DFT results

According to r2SCAN meta-GGA, PbSrBa2Se4 in P2/m, #10 (+2.25% biaxial strain in the (001) plane) has a longest distance from Ba to its first shell of neighbours of 3.310 Å and a strain normal to the (001) plane of -2.189 %.
According to HSE06+D3(BJ), Nb2CSe2 in C2/m has a computed band gap of 0.0 eV.